Simulation summary

## Sr3AlO4H (I4/mcm), neutral Al vacancy, 36-atom cell
vdW-DF-C09 results
net spin moment of the cell: 3 μB
largest spin moment on one atom: 0.638 μB

## La₂Pd₄Al₃Si (#115), neutral Al on the La site (Al_La), periodic cell with 30 atoms
r2SCAN+SOC results
density of states within about 0.4 eV of the Fermi level: 0.539 states/eV per atom

## Ba₂InGaO₅ (#46), Zn replacing Ga (Zn_Ga), substituted fraction x = 1/4
r2SCAN results
remark: doubtful: the moment doesn't fit the electron count, so bands are partly filled on this k-mesh
calculated widest gap near the Fermi level: 2.325 eV
calculated gap between filled and empty levels: 0.000 eV

## CsTiO₆I (#149), neutral Ar interstitial (Arᵢ), 27-atom cell, μi = μi(pure element)
HSE06 results
formation energy: 0.91 eV

## Ni₂AgIn (#164), Sn replacing In (Sn_In) (6-fold site), substituted fraction x = 1/9
HSEsol results
density of states within about 0.4 eV of the Fermi level: 0.410 states/eV per atom

## CoRh2Se3S (R-3m)
HSE06 results
remark: doubtful: it includes the strain energy of another functional's geometry
formation energy: -0.39 eV/atom

## ordered NaInAs₀.₂₅P₀.₇₅ (#1)
SevenNet-l3i5 (machine-learned potential) results
bulk modulus: 25 GPa

## ordered Mn₂IrRh₂PtAl₁.₅Ga₀.₅ (#42)
SevenNet-0 (machine-learned potential) results
highest zone-centre vibration of the computed cell: 271.3 cm⁻¹
energy of mixing from Mn2IrRh2PtAl2 and Mn2IrRh2PtGa2 in the P-4m2 structure: -0.797 meV/atom

## Ba2Bi2Se5 (P-3m1), As substituting for Se (next to 3 Bi), 1 in 20
rVV10 results
substitution energy: 1.49 eV

## (100) SrMgAgSn₂ surface (#119), thickness t = 13.8 Å
r2SCAN results
surface energy: 0.82 J/m2

## ordered K₀.₅Rb₁.₅CuAuCl₂Br₄ (#115)
r2SCAN results
formation energy: -1.20 eV/atom

## DyCuAs2 (P4/nmm)
PBEsol+SOC results
magnetic moment: 1.18 μB/atom

## ordered TiMo₀.₅W₀.₅Ge₂Si₂ (#21)
PET-OMAD-S (machine-learned potential) results
bulk modulus: 159 GPa

## ErAgSi (P-62m)
r2SCAN results
formation energy: -0.73 eV/atom

## RuBiAs (P21/c), (010) surface, 9.7 Å film
rev-vdW-DF2 results
density of states within about 0.2 eV of the Fermi level: 0.472 states/eV per atom

## (112̄0) LaNiGa surface (#194), thickness t = 4.3 Å
r2SCAN results
surface energy: 1.16 J/m2

## RhAuCu4 (F-43m), neutral Au-on-Cu antisite, 24-atom cell, from the pure elements
r2SCAN results
remark: doubtful
formation energy: 0.65 eV

## Cs₂PdBi₂ (#15), Ba replacing Cs (Ba_Cs) (18-fold site), substituted fraction x = 1/12
SCAN+rVV10 results
calculated widest gap near the Fermi level: 0.464 eV
calculated gap between filled and empty levels: 0.000 eV

## (100) IrSbS surface (#29), thickness t = 12.1 Å
HSE06 results
calculated band gap: 0.79 eV

## CrIn₂S₄ (#74)
BEEF-vdW results
density of states within about 0.4 eV of the Fermi level: 0.302 states/eV per atom
spin polarisation near the Fermi level: -1.17 %
largest spin moment on one atom: 3.005 μB

## ordered CdS₀.₅Se₀.₅ (#59)
r2SCAN results
lattice constant a: 3.933 Å
lattice constant b: 5.578 Å
lattice constant c: 7.882 Å
density: 6.450 g/cm³
mean distance to the nearest neighbour: 2.742 Å
shortest distance between two atoms: 2.716 Å

## MnNi₂Al₄ (#166), neutral vacancy on the Mn sublattice (V_Mn), periodic cell with 28 atoms
HSE06 results
density of states within about 0.4 eV of the Fermi level: 0.234 states/eV per atom
spin polarisation near the Fermi level: 16.40 %
net spin moment of the cell: 9.733 μB
largest spin moment on one atom: 3.715 μB

## BaPdTe (I41md), (110) surface, 11.4 Å film
r2SCAN results
calculated band gap: 0.66 eV

## Fe₂Co₅PtNi₄ (#2)
PBEsol results
volume: 11.0 Å³/atom

## ordered Mg₀.₂₅Zn₀.₇₅Se₀.₇₅Te₀.₂₅ (#160), In replacing Zn (In_Zn) (site 3 of 3), substituted fraction x = 1/12
r2SCAN results
lattice constant a: 4.176 Å
lattice constant c: 40.95 Å
mean distance from the doped site to its 4 nearest neighbours: 2.763 Å
change in volume per atom: 2.585 %

## ordered WS₀.₅Te₁.₅ (#164), Ta replacing W (Ta_W) (next to 6 Te), substituted fraction x = 1/12
HSE06 results
remark: doubtful
net spin moment of the cell: 0.500 μB
largest spin moment on one atom: 0.056 μB

## BaPdAuGe₂ (#67), K replacing Ba (K_Ba), substituted fraction x = 1/6
PET-OMat-S (machine-learned potential) results
substitution energy: 1.65 eV

## BaAg₆In₆ (#12), neutral Ba on the In site (Ba_In) (site 3 of 3), periodic cell with 26 atoms
r2SCAN results
mean outward shift of the defect site's first shell of neighbours: 0.132 Å
largest shift of a host atom: 0.327 Å

## LaMoO₄ (#15)
PBEsol results
magnetic moment: 0.16 μB/atom

## LuB₂C (#55)
PET-MAD-S 1.6 (machine-learned potential) results
formation energy: -0.67 eV/atom

## Ba4CrCuF12 (C2/m)
PBEsol results
volume: 15.6 Å³/atom

## Pd₂CuIn₄ (#166)
PBEsol results
density of states within about 0.2 eV of the Fermi level: 0.418 states/eV per atom
shear modulus (Hill average): 15.09 GPa
Young's modulus (Hill average): 42.82 GPa
elastic constant C11: 94.93 GPa
elastic constant C12: 84.39 GPa
elastic constant C13: 77.80 GPa